Computed values

Ir2CoNiAl4 (P4mm) by AM05 (remark: doubtful: it includes the strain energy of another functional's geometry) -> formation energy per atom -0.79 eV atom⁻¹
ScAlSi₂ (P3̄m1) by r2SCAN+SOC -> formation energy per atom -0.37 eV atom⁻¹